At the r2SCAN+rVV10 level, a C atom (bonded to H and 2 C, and to Ru of the surface) of intact adsorbed acetylacetone (enol) on uncovered (0001) face of ruthenium (adsorbed at an areal density of 0.99/nm²) shows a bond length d(C-H) of 1.08 angstrom, a shortest C–C bond length of 1.43 angstrom, a d_max(C–C) of 1.44 angstrom, a C–Ru bond length to the surface of 2.18 angstrom and a height above the topmost non-hydrogen atom of the adsorbate-free surface of 2.3 angstrom.

According to r2SCAN+rVV10, a C atom (in C7H19HfN2O; bonded to 2 H, N and C; one of 2 alike) of the adsorbed product of the step O-Hf(NEtMe)3* + MeOH → O-Hf(NEtMe)2(OMe)* + HNEtMe (earlier: Hf(NEtMe)4 binds at O-H and loses NEtMe as HNEtMe) on (101) face of alpha-cristobalite SiO2 carrying 4.9 hydroxyls per square nanometre as single silanols (adsorbed at an areal density of 0.61/nm²) (remark: the product may have lower forms) has a bond length d(C-H) of 1.10 angstrom, a bond length d(C-N) of 1.46 angstrom, a C–C bond length of 1.53 angstrom and a height above the topmost non-hydrogen atom of the adsorbate-free surface of 2.1 angstrom.